DFT results

At the GGA-PBEsol level, SnPbSb2O4Cl2 (Amm2) (remark: doubtful: the cell and its end members may not have kept one structure) shows an energy of mixing from PbSbO2Cl and SnSbO2Cl in the Cmcm structure of -0.459 meV/atom.